Computed values

Crystal  Case  Functional  Remark  Vibrational frequency in the harmonic approximation [cm⁻¹]
α-cristobalite SiO2(101) with a single-silanol density of 4.9 nm⁻²  band of the bend of SeH bonded to Hf (mixed with the torsion of OH bonded to Si; one mode per cell) at the reacting site after the step O-HfCl3* + H2Se → O-HfCl2(SeH)* + HCl (earlier: HfCl4 binds at O-H and loses Cl as HCl), 1.6 nm² supercell  GGA-PBEsol  such values missed their lab check in r2SCAN+rVV10; the product may have lower forms; less sure, as it couples to atoms that were held  534